DFT results

At the SevenNet-0 (machine-learned potential) level, the (110) surface of CoPt5Ni4 (P4/mmm) (3.8 Å film) shows a surface energy σ of 1.94 J m-2.
At the MACE-MPA-0 (machine-learned potential) level, the (11-20) surface of rhombohedral C2TiV2 (R-3m) (7.3 Å film) shows a surface energy σ of 2.91 J m-2.
At the GGA-PBEsol level, the (10-10) surface of SrMgPt2Si2 (P-3m1) (11.0 Å film) shows a surface energy σ of 1.59 J m-2.
At the r2SCAN meta-GGA level, the (11-20) surface of rhombohedral Cd3MgS2Se2 (R3m) (10.5 Å film) shows a surface energy σ of 0.43 J m-2.
At the GGA-PBEsol level, the (010) surface of SrSO3 (P21/m) (5.3 Å film) shows a surface energy σ of 0.53 J m-2.
At the PET-OMat-S (machine-learned potential) level, the (010) surface of orthorhombic Mo2NiW3 (Amm2) (9.7 Å film) shows a surface energy σ of 3.04 J m-2.
At the N12 level, the (101) surface of tetragonal AuCu4Y5 (P4/mmm) (10.2 Å film) (remark: doubtful: it includes the strain energy of another functional's geometry) shows a surface energy σ of 1.43 J m-2.
At the SevenNet-l3i5 (machine-learned potential) level, the (0001) surface of rhombohedral Bi2S3 (bismuth sulfide) (R-3c) (12.4 Å film) shows a surface energy σ of 0.27 J m-2.
According to GGA-PBEsol, the (110) surface of cubic AlMgPdPt (F-43m) (17.4 Å film) has a surface energy σ of 1.30 J m-2.
At the HSE06 hybrid DFT level, the (0001) surface of rhombohedral Ga8Pt6Si (R-3) (10.5 Å film) (remark: doubtful: it includes the strain energy of another functional's geometry) shows a surface energy σ of 1.21 J m-2.
According to GGA-PBEsol, the (001) surface of monoclinic Ga4O8Si (C2/m) (22.6 Å film) has a surface energy σ of 1.47 J m-2.
According to PET-OMat-S (machine-learned potential), the (0001) surface of hexagonal Nb3Se4 (P63/m) (5.1 Å film) has a surface energy σ of 0.86 J m-2.